Relaxed structures from a DFT study of Ru at the Σ9 (221)[1-10] symmetric tilt grain boundary in fcc Ir

They can include metastable forms and reference structures, such as a clean host or a free molecule. Learned potentials proposed many of the starting structures, and made any amorphous part.

A bicrystal and its third vector (Ir151Ru), relaxed in r2SCAN:
152
Lattice="5.4376 8.1564 0.0008 -5.4376 8.1564 0.0008 0 0.0024 24.9535" pbc="T T T"
Ir -3.399 6.168 0.546
Ir -0.68 6.168 0.546
Ir 2.039 6.168 0.547
Ir -0.68 14.325 0.547
Ir -4.759 8.352 1.168
Ir -2.039 8.351 1.17
Ir 0.68 8.352 1.167
Ir 3.398 8.352 1.167
Ir -0.68 2.531 1.718
Ir -3.399 10.688 1.72
Ir -0.68 10.688 1.719
Ir 2.039 10.687 1.719
Ir -2.039 4.751 2.405
Ir 0.68 4.751 2.404
Ir -2.039 12.908 2.406
Ir 0.679 12.908 2.404
Ir -3.399 7.017 3.056
Ir -0.679 7.017 3.056
Ir 2.039 7.017 3.057
Ir -0.68 15.173 3.057
Ir 0.68 1.139 3.675
Ir -2.039 9.295 3.67
Ir 0.679 9.295 3.675
Ir 3.398 9.295 3.673
Ir -0.679 3.395 4.308
Ir 2.04 3.395 4.31
Ir -0.681 11.552 4.31
Ir 2.038 11.551 4.309
Ir -2.039 5.663 4.975
Ir 0.678 5.664 4.97
Ir 3.398 5.661 4.976
Ir 0.681 13.821 4.97
Ir -3.398 7.952 5.604
Ir -0.681 7.952 5.604
Ir 2.038 7.951 5.604
Ir 4.759 7.951 5.603
Ir 0.681 2.039 6.24
Ir -2.039 10.199 6.245
Ir 0.678 10.195 6.24
Ir 3.398 10.195 6.24
Ir -0.678 4.282 6.874
Ir 2.046 4.275 6.883
Ir -0.687 12.431 6.883
Ir 2.038 12.438 6.875
Ir -2.039 6.572 7.502
Ir 0.682 6.566 7.502
Ir 3.398 6.57 7.503
Ir 0.677 14.722 7.502
Ir 2.037 8.84 8.169
Ir 4.76 8.84 8.169
Ir -3.391 8.851 8.172
Ir -0.688 8.851 8.172
Ir 0.691 2.939 8.803
Ru -2.039 11.096 8.813
Ir 0.668 11.095 8.803
Ir 3.398 11.096 8.804
Ir -3.401 5.217 9.417
Ir -0.678 5.217 9.417
Ir 2.045 5.208 9.416
Ir -0.686 13.365 9.416
Ir -4.756 7.486 10.069
Ir -2.039 7.483 10.068
Ir 0.678 7.486 10.07
Ir 3.398 7.481 10.068
Ir -3.395 9.705 10.749
Ir -0.683 9.705 10.748
Ir -0.68 1.545 10.756
Ir 2.039 9.701 10.757
Ir -2.039 3.884 11.306
Ir 0.682 3.884 11.307
Ir -2.039 12.035 11.299
Ir 0.677 12.041 11.307
Ir -3.4 6.067 11.926
Ir -0.679 6.067 11.926
Ir 2.04 6.067 11.927
Ir -0.681 14.223 11.927
Ir 0.68 1.992 13.022
Ir -2.039 10.144 13.02
Ir 0.679 10.148 13.022
Ir 3.398 10.148 13.022
Ir -3.399 7.963 13.641
Ir -0.68 7.963 13.641
Ir 2.039 7.964 13.641
Ir 4.758 7.964 13.64
Ir -2.039 5.628 14.193
Ir 0.68 5.628 14.194
Ir 3.398 5.63 14.195
Ir 0.679 13.784 14.194
Ir -0.68 3.408 14.88
Ir 2.04 3.407 14.879
Ir -0.681 11.564 14.879
Ir 2.039 11.564 14.88
Ir 0.68 1.142 15.531
Ir -2.039 9.299 15.532
Ir 0.679 9.299 15.531
Ir 3.398 9.299 15.532
Ir -3.399 7.021 16.148
Ir -0.68 7.021 16.148
Ir 2.039 7.022 16.148
Ir -0.679 15.178 16.148
Ir -2.039 4.765 16.781
Ir 0.68 4.765 16.782
Ir -2.039 12.922 16.782
Ir 0.679 12.921 16.782
Ir -0.68 2.497 17.448
Ir -3.399 10.654 17.45
Ir -0.68 10.654 17.449
Ir 2.039 10.654 17.449
Ir -4.758 8.365 18.079
Ir -2.039 8.365 18.078
Ir 0.68 8.365 18.078
Ir 3.398 8.365 18.078
Ir -3.399 6.121 18.713
Ir -0.68 6.121 18.713
Ir 2.039 6.121 18.714
Ir -0.68 14.278 18.714
Ir -2.039 3.878 19.349
Ir 0.68 3.878 19.349
Ir -2.039 12.034 19.349
Ir 0.679 12.034 19.349
Ir -0.68 1.589 19.977
Ir -3.399 9.745 19.979
Ir -0.68 9.745 19.978
Ir 2.039 9.745 19.978
Ir -4.758 7.477 20.644
Ir -2.039 7.477 20.644
Ir 0.68 7.477 20.645
Ir 3.398 7.477 20.644
Ir -3.399 5.221 21.279
Ir -0.68 5.221 21.279
Ir 2.039 5.221 21.279
Ir -0.68 13.378 21.279
Ir 0.679 2.943 21.895
Ir -2.039 11.1 21.896
Ir 0.68 11.1 21.895
Ir 3.398 11.1 21.895
Ir -3.398 8.835 22.548
Ir -0.68 8.835 22.547
Ir 2.039 8.835 22.547
Ir 4.758 8.835 22.547
Ir -2.039 6.615 23.233
Ir 0.68 6.614 23.234
Ir 3.398 6.615 23.233
Ir 0.679 14.771 23.234
Ir -0.68 4.278 23.785
Ir 2.039 4.279 23.785
Ir -0.68 12.435 23.785
Ir 2.039 12.435 23.786
Ir 0.68 2.095 24.405
Ir -2.039 10.251 24.405
Ir 0.679 10.252 24.405
Ir 3.398 10.252 24.405

A bicrystal and its third vector (Ir75Ru), relaxed in r2SCAN:
76
Lattice="5.4376 0 -0.0001 2.7188 8.1564 0.0005 -0.0005 0.0016 24.951" pbc="T T T"
Ir 4.76 6.172 0.548
Ir 7.478 6.172 0.548
Ir 0.682 0.199 1.17
Ir 3.401 0.2 1.171
Ir 2.041 2.533 1.725
Ir 4.76 2.533 1.724
Ir 3.401 4.757 2.408
Ir 6.12 4.756 2.409
Ir 4.761 7.02 3.059
Ir 7.479 7.02 3.059
Ir 0.682 1.141 3.674
Ir 3.401 1.143 3.681
Ir 2.041 3.397 4.312
Ir 4.761 3.397 4.312
Ir 3.401 5.669 4.972
Ir 6.12 5.661 4.98
Ir 4.761 7.95 5.607
Ir 7.479 7.95 5.607
Ir 0.682 2.039 6.248
Ir 3.401 2.04 6.245
Ir 2.037 4.275 6.885
Ir 4.765 4.275 6.885
Ir 3.401 6.568 7.505
Ir 6.12 6.558 7.503
Ir 2.036 0.691 8.175
Ir 4.766 0.691 8.175
Ir 3.401 2.934 8.803
Ru 6.12 2.935 8.814
Ir 2.038 5.204 9.418
Ir 4.764 5.204 9.418
Ir 3.401 7.483 10.072
Ir 6.119 7.475 10.065
Ir 2.037 1.544 10.746
Ir 4.763 1.545 10.746
Ir 3.401 3.879 11.306
Ir 6.119 3.875 11.297
Ir 2.041 6.061 11.928
Ir 4.759 6.062 11.928
Ir 0.679 1.984 13.018
Ir 3.398 1.987 13.018
Ir 4.757 7.96 13.64
Ir 7.475 7.96 13.641
Ir 3.398 5.626 14.196
Ir 6.117 5.628 14.197
Ir 2.037 3.402 14.879
Ir 4.757 3.402 14.879
Ir 0.678 1.139 15.53
Ir 3.397 1.14 15.53
Ir 4.756 7.019 16.15
Ir 7.475 7.019 16.15
Ir 3.397 4.763 16.78
Ir 6.116 4.763 16.779
Ir 2.037 2.497 17.449
Ir 4.756 2.497 17.449
Ir 0.678 0.21 18.077
Ir 3.397 0.21 18.076
Ir 4.756 6.122 18.713
Ir 7.475 6.122 18.713
Ir 3.397 3.879 19.349
Ir 6.115 3.878 19.349
Ir 2.038 1.591 19.976
Ir 4.756 1.591 19.976
Ir 3.397 7.481 20.646
Ir 6.116 7.481 20.646
Ir 2.038 5.227 21.277
Ir 4.756 5.227 21.277
Ir 3.397 2.949 21.895
Ir 6.116 2.948 21.896
Ir 2.038 0.686 22.546
Ir 4.757 0.686 22.546
Ir 3.398 6.619 23.232
Ir 6.116 6.619 23.232
Ir 2.038 4.284 23.784
Ir 4.756 4.284 23.783
Ir 3.398 2.101 24.407
Ir 6.116 2.1 24.407

A bicrystal and its third vector (Ir37Ru), relaxed in r2SCAN:
38
Lattice="2.7188 0 -0.0001 0 8.1564 0.0018 -0.0006 0.0055 24.942" pbc="T T T"
Ir 2.039 6.171 0.549
Ir 0.679 0.199 1.171
Ir 2.039 2.533 1.724
Ir 0.679 4.755 2.407
Ir 2.039 7.019 3.058
Ir 0.679 1.142 3.677
Ir 2.039 3.398 4.315
Ir 0.68 5.666 4.973
Ir 2.039 7.951 5.607
Ir 0.68 2.043 6.252
Ir 2.039 4.269 6.892
Ir 0.68 6.558 7.501
Ir 2.039 0.703 8.173
Ru 0.68 2.935 8.81
Ir 2.039 5.198 9.41
Ir 0.68 7.484 10.062
Ir 2.039 1.545 10.735
Ir 0.68 3.878 11.288
Ir 2.039 6.064 11.92
Ir 0.678 1.994 13.008
Ir 2.037 7.968 13.63
Ir 0.678 5.638 14.189
Ir 2.037 3.412 14.869
Ir 0.678 1.149 15.52
Ir 2.037 7.029 16.141
Ir 0.678 4.773 16.77
Ir 2.037 2.507 17.439
Ir 0.678 0.22 18.068
Ir 2.037 6.132 18.703
Ir 0.677 3.888 19.34
Ir 2.037 1.601 19.967
Ir 0.677 7.491 20.636
Ir 2.037 5.236 21.268
Ir 0.678 2.958 21.886
Ir 2.037 0.695 22.537
Ir 0.678 6.629 23.224
Ir 2.037 4.293 23.774
Ir 0.678 2.11 24.398
